Compound & Space group & Case & Theory & Remark & Fermi contact term of the ¹¹⁹Sn hyperfine interaction [MHz] & ¹¹⁹Sn dipolar hyperfine coupling T (A∥ = a_iso + 2T) [MHz] \\
\hline
rutile tin dioxide & P42/mnm & substitutional Fe impurity at the Sn site, charge +1, spin 3/2, about D2h symmetry, nucleus: Sn with 6 O at 2.04 to 2.12 Å, 3.17 Å from the atom with the most spin, mean of 2 alike & PBEsol on HSE06 geometries & the ground state is unsure; the isotropic part lacks core polarization & -76.0 & -4.80 \\